DFT results

According to r2SCAN, an O atom (bonded to 1 In and 3 Zn; to 1 In and 2 Zn without the defect; 3.93 Å from the defect) at interstitial H (charge -1; as H on metal; nearest metals In at 1.8 Å, Ga at 2.0 Å, Zn at 2.0 Å, Ga at 2.8 Å and Ga at 3.1 Å) in amorphous In-Ga-Zn oxide (In:Ga:Zn = 3:2:1) (remark: not checked against measurements; a learned potential made the glass; usually not the lowest form at this charge; without the cell's charged background, about 0.2 eV higher per unit of positive charge; with the core hole its sign may differ) has an initial-state O 1s binding-energy shift (relative to its element's mean in the defect-free film) of -0.19 eV and an initial-state O 1s binding-energy shift (relative to the same atom without the defect) of 0.23 eV.

According to r2SCAN, an O atom (bonded to 2 In and 2 Zn; 3.14 Å from the defect) at an O vacancy (charge 0; the missing O was bonded to 2 In and 2 Zn; nearest metals Zn at 1.7 Å, In at 1.8 Å, In at 2.1 Å, Zn at 2.3 Å and Zn at 3.0 Å) in amorphous In-Zn oxide (In:Zn = 1:1) (remark: not checked against measurements; a learned potential made the glass; with the core hole its sign may differ) has an initial-state O 1s binding-energy shift (relative to its element's mean in the defect-free film) of -0.05 eV and an initial-state O 1s binding-energy shift (relative to the same atom without the defect) of 0.03 eV.

At the r2SCAN level, an O atom (bonded to 3 Ga and 1 Zn; 3.04 Å from the defect) at an O vacancy with one H 3.5 Å away (charge -1; as H on metal; the missing O was bonded to 1 In and 3 Zn; the metals nearest to the vacant site are In at 1.6 Å, In at 1.8 Å, Zn at 2.0 Å, Zn at 3.6 Å and In at 3.9 Å) in amorphous phase of InGaZnO$_{4}$ (270 K/ps quench) (remark: not checked against measurements; a learned potential made the glass; metals trap two of the electrons, and in HSE06 such forms are almost never as stable as charge +1; includes a lasting rearrangement of the glass; without the cell's charged background, about 0.2 eV higher per unit of positive charge; with the core hole its sign may differ) shows an initial-state O 1s binding-energy shift (relative to its element's mean in the defect-free film) of 0.83 eV and an initial-state O 1s binding-energy shift (relative to the same atom without the defect) of -0.07 eV.

According to r2SCAN, an O atom (bonded to 4 In; 2.95 Å from the defect) at an O vacancy (charge 0; the missing O was bonded to 4 In; nearest metals In at 1.8 Å, In at 1.9 Å, In at 1.9 Å, In at 3.6 Å and In at 3.7 Å) in amorphous oxide with a metal composition of In:Ga:Zn = 5:1:3 (remark: not checked against measurements; a learned potential made the glass; with the core hole its sign may differ) has an initial-state O 1s binding-energy shift (relative to its element's mean in the defect-free film) of 0.24 eV and an initial-state O 1s binding-energy shift (relative to the same atom without the defect) of 0.04 eV.

According to r2SCAN, an O atom (bonded to 2 In and 2 Ga; 3.37 Å from the defect) at interstitial H (charge +1; as a hydroxyl; nearest metals Ga at 2.3 Å, In at 2.6 Å, In at 2.6 Å, Ga at 2.7 Å and Ga at 2.7 Å) in non-crystalline In-Ga oxide of metal composition In:Ga = 1:2 (remark: not checked against measurements; a learned potential made the glass; without the cell's charged background, about 0.2 eV higher per unit of positive charge; with the core hole its sign may differ) has an initial-state O 1s binding-energy shift (relative to its element's mean in the defect-free film) of 0.35 eV and an initial-state O 1s binding-energy shift (relative to the same atom without the defect) of -0.04 eV.

At the r2SCAN level, an O atom (bonded to 3 In; 3.63 Å from the defect) at an O vacancy (charge 0; the missing O was bonded to 3 In; nearest metals In at 1.8 Å, In at 1.9 Å, In at 2.2 Å, Zn at 3.4 Å and Zn at 3.5 Å) in amorphous In-Zn oxide (In:Zn = 5:1) (remark: not checked against measurements; a learned potential made the glass; it may ionize in a larger cell; includes a lasting rearrangement of the glass; with the core hole its sign may differ) shows an initial-state O 1s binding-energy shift (relative to its element's mean in the defect-free film) of -0.17 eV and an initial-state O 1s binding-energy shift (relative to the same atom without the defect) of -0.11 eV.

At the r2SCAN level, an O atom (bonded to 1 In and 3 Ga; 3.91 Å from the defect) at interstitial H (charge -1; as H on metal; nearest metals In at 1.9 Å, In at 2.0 Å, In at 2.7 Å, In at 2.9 Å and In at 3.5 Å) in amorphous oxide with a metal composition of In:Ga:Zn = 4:1:1 (remark: not checked against measurements; a learned potential made the glass; usually not the lowest form at this charge; without the cell's charged background, about 0.2 eV higher per unit of positive charge; with the core hole its sign may differ) shows an initial-state O 1s binding-energy shift (relative to its element's mean in the defect-free film) of 0.80 eV and an initial-state O 1s binding-energy shift (relative to the same atom without the defect) of 0.01 eV.

At the r2SCAN level, an O atom (bonded to 3 Zn; 3.07 Å from the defect) at an O vacancy with one H 2.5 Å away (charge -1; as H on metal; the missing O was bonded to 1 Ga and 3 Zn; the metals nearest to the vacant site are Ga at 1.6 Å, Zn at 1.6 Å, Zn at 1.7 Å, Zn at 2.5 Å and Ga at 3.2 Å) in non-crystalline Ga-Zn oxide of metal composition Ga:Zn = 1:5 (remark: not checked against measurements; a learned potential made the glass; metals trap two of the electrons, and in HSE06 such forms are almost never as stable as charge +1; without the cell's charged background, about 0.2 eV higher per unit of positive charge; with the core hole its sign may differ) shows an initial-state O 1s binding-energy shift (relative to its element's mean in the defect-free film) of -0.46 eV and an initial-state O 1s binding-energy shift (relative to the same atom without the defect) of -0.27 eV.

According to r2SCAN, an O atom (bonded to 1 Ga and 2 Zn; 2.17 Å from the defect) at an O vacancy holding one H (charge +1; as H on metal; the missing O was bonded to 2 Ga and 1 Zn; nearest metals Ga at 2.1 Å, Zn at 2.4 Å, Ga at 2.5 Å, Ga at 2.6 Å and Zn at 3.2 Å) in non-crystalline Ga-Zn oxide of metal composition Ga:Zn = 2:1 (remark: not checked against measurements; a learned potential made the glass; without the cell's charged background, about 0.2 eV higher per unit of positive charge; with the core hole its sign may differ) has an initial-state O 1s binding-energy shift (relative to its element's mean in the defect-free film) of -0.17 eV and an initial-state O 1s binding-energy shift (relative to the same atom without the defect) of 0.22 eV.

At the r2SCAN level, an O atom (bonded to 2 In and 2 Zn; 3.10 Å from the defect) at an O vacancy (charge 0; the missing O was bonded to 1 In, 1 Ga and 1 Zn; nearest metals In at 1.3 Å, Ga at 1.7 Å, Zn at 3.2 Å, In at 3.4 Å and Zn at 3.5 Å) in amorphous In-Ga-Zn oxide (In:Ga:Zn = 1:2:1) (remark: not checked against measurements; a learned potential made the glass; includes a lasting rearrangement of the glass; with the core hole its sign may differ) shows an initial-state O 1s binding-energy shift (relative to its element's mean in the defect-free film) of 0.12 eV and an initial-state O 1s binding-energy shift (relative to the same atom without the defect) of 0.39 eV.

According to r2SCAN, an O atom (bonded to 1 In and 3 Zn; 3.38 Å from the defect) at an O vacancy holding one H (charge +1; as H on metal; the missing O was bonded to 1 In, 1 Ga and 2 Zn; nearest metals Zn at 1.8 Å, Zn at 1.9 Å, In at 2.2 Å, Ga at 2.3 Å and Zn at 3.4 Å) in amorphous oxide with a metal composition of In:Ga:Zn = 2:1:3 (remark: not checked against measurements; a learned potential made the glass; without the cell's charged background, about 0.2 eV higher per unit of positive charge; with the core hole its sign may differ) has an initial-state O 1s binding-energy shift (relative to its element's mean in the defect-free film) of -0.39 eV and an initial-state O 1s binding-energy shift (relative to the same atom without the defect) of 0.21 eV.

At the r2SCAN level, an O atom (neighbours In at 2.04 Å (which has 5 O), In at 2.10 Å (6 O), In at 2.11 Å (6 O)) in non-crystalline In-Ga oxide of metal composition In:Ga = 1:1 (defect-free, quenched sample 5) (remark: not checked against measurements; a learned potential made the glass) shows an initial-state O 1s binding-energy shift (relative to its element's mean in the defect-free film) of -1.20 eV.

At the r2SCAN level, an O atom (bonded to 4 In; 3.75 Å from the defect) at an O vacancy (charge +2; the missing O was bonded to 1 In, 1 Ga and 1 Zn; nearest metals Zn at 2.7 Å, Zn at 2.7 Å, Ga at 2.8 Å, In at 3.1 Å and Ga at 3.6 Å) in amorphous oxide with a metal composition of In:Ga:Zn = 2:1:2 (remark: not checked against measurements; a learned potential made the glass; includes a lasting rearrangement of the glass; without the cell's charged background, about 0.2 eV higher per unit of positive charge; with the core hole its sign may differ) shows an initial-state O 1s binding-energy shift (relative to its element's mean in the defect-free film) of 0.16 eV and an initial-state O 1s binding-energy shift (relative to the same atom without the defect) of 0.21 eV.

According to r2SCAN, an O atom (bonded to 1 In and 3 Zn; 2.85 Å from the defect) at an O vacancy (charge +2; the missing O was bonded to 3 In and 1 Zn; nearest metals Zn at 2.4 Å, In at 2.4 Å, In at 2.5 Å, In at 2.7 Å and In at 2.9 Å) in amorphous In-Ga-Zn oxide (In:Ga:Zn = 1:3:6) (remark: not checked against measurements; a learned potential made the glass; includes a lasting rearrangement of the glass; without the cell's charged background, about 0.2 eV higher per unit of positive charge; with the core hole its sign may differ) has an initial-state O 1s binding-energy shift (relative to its element's mean in the defect-free film) of 0.05 eV and an initial-state O 1s binding-energy shift (relative to the same atom without the defect) of -0.23 eV.

According to r2SCAN, an O atom (bonded to 3 In and 1 Zn; 2.89 Å from the defect) at an O vacancy (charge +2; the missing O was bonded to 3 In and 1 Zn; nearest metals In at 2.2 Å, Zn at 2.2 Å, In at 2.5 Å, In at 2.5 Å and Zn at 3.2 Å) in non-crystalline In-Zn oxide of metal composition In:Zn = 1:2 (remark: not checked against measurements; a learned potential made the glass; includes a lasting rearrangement of the glass; without the cell's charged background, about 0.2 eV higher per unit of positive charge; with the core hole its sign may differ) has an initial-state O 1s binding-energy shift (relative to its element's mean in the defect-free film) of -0.13 eV and an initial-state O 1s binding-energy shift (relative to the same atom without the defect) of 0.20 eV.

According to r2SCAN, an O atom (bonded to 1 Ga and 3 Zn; 3.61 Å from the defect) at an O vacancy (charge +2; the missing O was bonded to 3 Ga; nearest metals Ga at 1.8 Å, Ga at 2.2 Å, Ga at 2.5 Å, Zn at 2.9 Å and Zn at 3.8 Å) in amorphous Ga-Zn oxide (Ga:Zn = 1:1) (remark: not checked against measurements; a learned potential made the glass; includes a lasting rearrangement of the glass; without the cell's charged background, about 0.2 eV higher per unit of positive charge; with the core hole its sign may differ) has an initial-state O 1s binding-energy shift (relative to its element's mean in the defect-free film) of 0.11 eV and an initial-state O 1s binding-energy shift (relative to the same atom without the defect) of -0.18 eV.